NaBaSrO$_6$At (space group F$\bar{4}$3m, cubic) by DFT-PBEsol (remark: doubtful: the cell and its end members may not have kept one structure) -> alloy formation enthalpy from the Fm$\bar{3}$m parent compounds NaBa$_2$O$_6$At and NaSr$_2$O$_6$At 3.666 meV per atom